Simulation summary

Compound  Symmetry  System  Functional  Remark  Maximum zone-center phonon frequency (no LO-TO splitting) [1/cm]
Li2PbGeS3Se  Cm  -  PET-OMat-S (machine-learned potential)  without LO-TO splitting  372
NaC9H7O7  P-1  -  r²SCAN+D3(BJ)  without LO-TO splitting  3586
LaY2O4I  P4/mmm  -  PBEsol  without LO-TO splitting  522
C38H22  P2_1/c  at 2 GPa  r²SCAN+D3(BJ)  without LO-TO splitting  3245
C2H8N4O3  P2_1/c  at 1.5 GPa  r²SCAN+D3(BJ)  without LO-TO splitting  3528
GdAuOSe  P4/nmm  -  SevenNet-0 (machine-learned potential)  without LO-TO splitting  467
Pb2Mg5S4Se3  R3m  -  PET-MAD-S 1.6+D3(BJ) (machine-learned potential)  without LO-TO splitting  378
Pt3O8  R-3  -  MACE-MPA-0 (machine-learned potential)  without LO-TO splitting  598
KFeAlH6  P312  -  MACE-MPA-0 (machine-learned potential)  without LO-TO splitting  1777
SbAl4PAs4  Imm2  -  PBEsol  without LO-TO splitting  406
TaWSSe3  P-3m1  -  rVV10  without LO-TO splitting  382
Ru6CoNi3  P4mm  -  SevenNet-l3i5 (machine-learned potential)  without LO-TO splitting  282
anti-CdCl2-type Cs2O  -  +3% biaxial strain in the (0001) plane, other dimensions held  r²SCAN+D3(BJ)  without LO-TO splitting  260
IrNi12Ga3  P4/mmm  -  MACE-MPA-0 (machine-learned potential)  without LO-TO splitting  249
C4H5N3Se  P-1  at 3 GPa  rVV10  without LO-TO splitting  3153
C18H10Br2N2O4  P2_1/c  at 2 GPa  PET-MAD-S 1.6+D3(BJ) (machine-learned potential)  doubtful: the cell's symmetry or starting geometry may have kept it from a lower structure; without LO-TO splitting  3233
Ag2UF8  I4/mmm  -  PBEsol  without LO-TO splitting  520
SrZrTeO6  P312  -  MACE-MPA-0 (machine-learned potential)  without LO-TO splitting  654
Ti3Te4  R-3  -  r2SCAN  without LO-TO splitting  287
SrHfSb  I4/mmm  -  SevenNet-l3i5 (machine-learned potential)  without LO-TO splitting  133
ZnHg4S2Se3  Imm2  -  PET-MAD-S 1.6 (machine-learned potential)  without LO-TO splitting  248
Co2In  P6_3/mmc  -  PET-OMat-S (machine-learned potential)  without LO-TO splitting  255
Ge4SeTe3  Pm  -  PET-MAD-S 1.6 (machine-learned potential)  without LO-TO splitting  174
MgHg5S6  C222  -  BEEF-vdW  without LO-TO splitting  319
Al4GaN4As  I-4m2  -  PET-MAD-S 1.6 (machine-learned potential)  without LO-TO splitting  747
Au2HgSnSSe3  Cm  -  PET-OMAD-S (machine-learned potential)  without LO-TO splitting  305
RbLiCoSe2  I-4m2  -  SevenNet-0 (machine-learned potential)  not the ground state; without LO-TO splitting  308
MnMoP2  P6_3/mmc  -  r2SCAN  doubtful; without LO-TO splitting  381
CoPd4In5  P4/mmm  -  MACE-MPA-0 (machine-learned potential)  without LO-TO splitting  157
Ag2FeCuSb2O8  P-4  -  PET-OMat-S (machine-learned potential)  doubtful: it relaxed to a cell whose proportions differ from the given one's by over 8%; without LO-TO splitting  679
La2Ir3CuIn4  P-4m2  -  PET-OMat-S (machine-learned potential)  without LO-TO splitting  198
C10H9NO2  P2_1  -  r²SCAN+D3(BJ)  without LO-TO splitting  3205